First-principles data

Task: estimate the PBE+D3 result for the SbBN2 (11-20) surface in R3m (4.3 Å slab) (remark: doubtful: it includes the strain energy of another functional's geometry).
Answer: surface energy γ -0.36 J m-2

Q: What does DFT (PBE) give for the Sc2InN3 (10-10) surface in P-3m1 (14.0 Å slab)?
A: The IP is 3.42 eV.

Task: estimate the DFT (PBEsol) result for the (110) surface of CoTi in Pm-3m (12.5 Å film).
Answer: N(E) within ~0.2 eV of E_F 0.951 states/eV per atom

Q: What does DFT (PBEsol) give for a neutral Bi vacancy defect in a sheet of BiInBr6 (biaxial strain ε_∥ = +2.4%, cell size 32 atoms, pure-element references)?
A: The formation energy E_f is 5.53 eV.

Q: What does DFT-LDA give for WMoSeTe3 in P3m1?
A: The computed width of the largest electronic gap close to E_F is 0.624 eV and the computed electronic gap between occupied and empty levels is 0.624 eV.

Task: estimate the PBE+D3(BJ) result for a neutral Br vacancy defect in a sheet of copper dibromide (36-atom simulation cell) (remark: doubtful: the cells may be in different spin or electronic states, so their differences needn't come from the stated change).
Answer: N(E) within ~0.4 eV of E_F 0.760 states/eV per atom

Task: estimate the SCAN result for a sheet of MoSeTe in P3m1 (2L) (remark: doubtful).
Answer: IP 5.69 eV

Task: estimate the DFT (PBE) result for Sn substituting for In (site 1 of 5) in In5AlN6 in P3m1 (1 in 15) (remark: doubtful).
Answer: substitution energy 0.13 eV